Within r2SCAN, Cu$_2$Pb$_2$S$_2$Se$_3$Sn$_2$ (space group C2/m) is found to have a mass density of 6.56 g/cc and an E$_{coh}$ per atom of 3.44 eV per atom.
Cs$_3$Cu$_5$O$_4$ (space group C2/m) was studied in r2SCAN+U, where its mass density equals 4.34 g/cc.
Within r2SCAN+rVV10, Al$_4$InSb$_5$ (space group I$\bar{4}$) is found to have a mass density of 4.58 g/cc, an E$_{hull}$ (compound itself excluded from the hull) of 0 meV per atom and an E$_{coh}$ per atom of 3.39 eV per atom.
GeSiTe$_3$ (space group P$\bar{3}$1m) was studied in r2SCAN+D4, where its mass density equals 5.49 g/cc, its E$_{hull}$ (compound itself excluded from the hull) equals 15 meV per atom and its density of states at the Fermi level equals 0.47 per eV per atom.
Within r2SCAN+rVV10, K3C4S (space group R-3m) is found to have a mass density of 1.72 g/cc, an E$_{hull}$ (compound itself excluded from the hull) of 32 meV per atom, an E$_{coh}$ per atom of 5.05 eV per atom and a density of states at the Fermi level of 0.16 per eV per atom.
Ag$_2$As$_3$NdO$_{12}$Zn$_2$ (space group I4$_1$/acd) was studied in r2SCAN, where its mass density equals 6.11 g/cc.
Within r2SCAN+rVV10, BiLi$_2$Tl (space group Fm$\bar{3}$m) is found to have a mass density of 7.92 g/cc, an E$_{hull}$ (compound itself excluded from the hull) of 10 meV per atom, an E$_{coh}$ per atom of 2.45 eV per atom and a density of states at the Fermi level of 0.00 per eV per atom.
Within r2SCAN+rVV10, RhTa13O34 (space group P-1) is found to have a mass density of 8.84 g/cc, an E$_{hull}$ (compound itself excluded from the hull) of 13 meV per atom and an E$_{coh}$ per atom of 7.40 eV per atom.
Within r2SCAN, BiGaO$_7$SbY (space group Ima2) is found to have a mass density of 7.20 g/cc, an E$_{hull}$ (compound itself excluded from the hull) of 5 meV per atom and an E$_{coh}$ per atom of 5.09 eV per atom.
HgCdS2 (space group P-4m2) was studied in r2SCAN+rVV10, where its mass density equals 6.20 g/cc, its E$_{hull}$ (compound itself excluded from the hull) equals 26 meV per atom and its E$_{coh}$ per atom equals 2.53 eV per atom.
Mo2O3(PO4)2 (space group Cm) was studied in r2SCAN+U, where its mass density equals 3.53 g/cc and its E$_{hull}$ (compound itself excluded from the hull) equals 18 meV per atom.
(NO)(PF$_6$) (nitrosyl hexafluorophosphate) (space group P2$_1$3) was studied in r2SCAN+rVV10, where its mass density equals 2.67 g/cc, its E$_{hull}$ (compound itself excluded from the hull) equals 10 meV per atom and its E$_{coh}$ per atom equals 3.96 eV per atom.
LuMgZn$_2$ (space group Fm$\bar{3}$m) was studied in r2SCAN, where its mass density equals 7.35 g/cc, its E$_{hull}$ (compound itself excluded from the hull) equals -15 meV per atom, its E$_{coh}$ per atom equals 2.56 eV per atom and its density of states at the Fermi level equals 0.32 per eV per atom.
Fe$_5$Ni$_4$Si$_{18}$ (space group I4/mmm) was studied in r2SCAN, where its mass density equals 4.92 g/cc, its E$_{hull}$ (compound itself excluded from the hull) equals 48 meV per atom, its E$_{coh}$ per atom equals 4.93 eV per atom and its density of states at the Fermi level equals 0.41 per eV per atom.
BCPSi (space group P3m1) was studied in r2SCAN, where its mass density equals 3.03 g/cc, its E$_{hull}$ (compound itself excluded from the hull) equals 136 meV per atom and its E$_{coh}$ per atom equals 5.71 eV per atom.
Within r2SCAN, DyO$_6$PbRaTa (space group P2$_1$/c) is found to have a mass density of 9.42 g/cc.
Within r2SCAN+rVV10, Cl$_2$Cs$_2$F$_2$Ge (space group Pnma) is found to have a mass density of 3.59 g/cc, an E$_{hull}$ (compound itself excluded from the hull) of 55 meV per atom and an E$_{coh}$ per atom of 3.74 eV per atom.
CoNiSi$_4$ (space group I4$_1$/amd) was studied in r2SCAN, where its mass density equals 5.04 g/cc, its E$_{hull}$ (compound itself excluded from the hull) equals -29 meV per atom, its E$_{coh}$ per atom equals 5.10 eV per atom and its density of states at the Fermi level equals 0.17 per eV per atom.
PdSeSn (space group Pca2$_1$) was studied in r2SCAN, where its mass density equals 7.97 g/cc, its E$_{hull}$ (compound itself excluded from the hull) equals -44 meV per atom, its E$_{coh}$ per atom equals 3.82 eV per atom and its density of states at the Fermi level equals 0.05 per eV per atom.
As$_2$CdHgP$_2$ (space group P4$_1$) was studied in r2SCAN, where its mass density equals 5.78 g/cc, its E$_{hull}$ (compound itself excluded from the hull) equals 39 meV per atom and its E$_{coh}$ per atom equals 2.40 eV per atom.
Au3Cd2In (space group P2/c) was studied in r2SCAN, where its mass density equals 13.45 g/cc, its E$_{coh}$ per atom equals 2.66 eV per atom and its density of states at the Fermi level equals 0.263 per eV per atom.
Within r2SCAN, CaCo$_2$Cu$_2$ (space group I4/mmm) is found to have a mass density of 6.07 g/cc, an E$_{hull}$ (compound itself excluded from the hull) of 345 meV per atom, an E$_{coh}$ per atom of 3.58 eV per atom and a density of states at the Fermi level of 0.58 per eV per atom.
La2AuSi3 (space group P-6m2) was studied in r2SCAN, where its mass density equals 6.83 g/cc, its E$_{hull}$ (compound itself excluded from the hull) equals 72 meV per atom, its E$_{coh}$ per atom equals 5.05 eV per atom and its density of states at the Fermi level equals 0.51 per eV per atom.
Within r2SCAN+rVV10, AlBrCl$_5$GaH$_4$SSe (space group P1) is found to have a mass density of 2.57 g/cc, an E$_{hull}$ (compound itself excluded from the hull) of -15 meV per atom and an E$_{coh}$ per atom of 3.09 eV per atom.
wurtzite-derived Mg$_2$N$_3$Sb (space group Cmc2$_1$) was studied in r2SCAN+rVV10, where its mass density equals 4.38 g/cc, its E$_{hull}$ (compound itself excluded from the hull) equals 28 meV per atom and its E$_{coh}$ per atom equals 4.05 eV per atom.
Within HSEsol, BCsPtS$_3$ (space group Cmcm) is found to have a mass density of 4.67 g/cc and an E$_{hull}$ (compound itself excluded from the hull) of 219 meV per atom.
Al$_5$C$_3$O (space group P6$_3$mc) was studied in r2SCAN, where its mass density equals 3.01 g/cc, its E$_{hull}$ (compound itself excluded from the hull) equals 261 meV per atom, its E$_{coh}$ per atom equals 5.37 eV per atom and its density of states at the Fermi level equals 0.18 per eV per atom.
Within r2SCAN+D4, LiCuS (space group F-43m) is found to have a mass density of 4.08 g/cc and an E$_{hull}$ (compound itself excluded from the hull) of 35 meV per atom.
Bi2Nb8O7 (space group I4/mmm) was studied in r2SCAN, where its mass density equals 7.66 g/cc, its E$_{hull}$ (compound itself excluded from the hull) equals 70 meV per atom, its E$_{coh}$ per atom equals 6.23 eV per atom and its density of states at the Fermi level equals 0.38 per eV per atom.
Within r2SCAN, La$_8$Mg$_2$N$_9$ (space group R$\bar{3}$m) is found to have a mass density of 6.40 g/cc, an E$_{hull}$ (compound itself excluded from the hull) of 17 meV per atom, an E$_{coh}$ per atom of 5.50 eV per atom and a density of states at the Fermi level of 0.16 per eV per atom.
Mg6Ti2VO5N4 (space group P2/c) was studied in r2SCAN, where its mass density equals 4.20 g/cc, its E$_{hull}$ (compound itself excluded from the hull) equals 6 meV per atom and its E$_{coh}$ per atom equals 5.57 eV per atom.
Ag2CdO4 (space group I41/amd) was studied in r2SCAN, where its mass density equals 6.47 g/cc, its E$_{hull}$ (compound itself excluded from the hull) equals 117 meV per atom and its E$_{coh}$ per atom equals 2.95 eV per atom.